With PBE, we obtain for Au$_2$Li [P$\bar{3}$m1] (+3.6% biaxial strain in the (0001) plane) (remark: doubtful) an energy relative to the unstrained cell of 28.82 meV/atom.

With BLYP, we obtain for Na2TaNbO6 [Fm-3m] (+2% uniaxial strain along [110]) a computed smallest direct gap of 1.817 eV.

With PBEsol, we obtain for YLa$_3$O$_6$ [Cm] (+2% biaxial strain in the (001) plane) (remark: doubtful) a hole mass (harmonic mean over directions) of 2.277 m_e.

With PBEsol, we obtain for ZnNaHBr$_2$ [Pmmm] (at 15 GPa) a hole mass (harmonic mean over directions) of 0.658 m_e.